Computed values

Formula & Symmetry & Method & Largest principal value of Z*(V) [e] \\
\hline
Sr2V3O9 & Cc & derived from Berry phases for the Born charges (r²SCAN+U) & 5.53 \\